Simulation summary

α-cristobalite SiO2(101) with 4.9 single silanols per nm², band of the bend of CH bonded to two C and Ru (mixed with the Si-O stretch of OH bonded to Ru and Si; the 5th highest in wavenumber of 5 such; 7 modes per cell) at the reacting site before the step O-Ru(C5H5)* + H2O → O-Ru(OH)* + CpH (earlier: RuCp2 binds at O-H and loses Cp as CpH), 1.6 nm² cell by r2SCAN+rVV10 => relative contribution of the named vibration to the band 66 %